Computed values

Q: What does r2SCAN+rVV10 give for AlN(10-10), with one NH2 on each top Al and one H on each top N, after replacing 2.2 NH2 per nm² by Cl (0.93 nm² surface cell) (remark: from a provisional projection)?
A: The mean ICOHP per Cl–Al bond, added Cl with 1 Al neighbours is -6.71 eV and the mean ICOBI per Cl–Al bond, added Cl with 1 Al neighbours is 0.76.

Q: What does r2SCAN+rVV10 give for rearranged OH-terminated amorphous Al2O3 after adsorption of 3.6 HCl/nm² (1.11 nm² surface cell) (remark: a rebuilt layer, which a real surface needn't reach; from a provisional projection; one patch of a glass that a learned potential made)?
A: The mean ICOHP per Cl–Al bond, added Cl with 1 Al neighbours is -6.47 eV and the mean ICOBI per Cl–Al bond, added Cl with 1 Al neighbours is 0.73.